Computed values

At the r2SCAN+rVV10 level, HgTl8S4 (space group R-3m) shows a nearest neighbours (Tl–S) of 2.85 Å and a nearest neighbours (Tl–Hg) of 3.05 Å.